HSE predicts that Pb2MgF6 in R3 has a computed smallest direct band-gap energy Eg,dir of 5.94 eV.